V adatom on Cu(110)
functional: r2SCAN+rVV10
remark: the adatom is metastable, as it's lower once it enters or rearranges the surface
energy change when the adatom swaps with a surface atom: -0.219 eV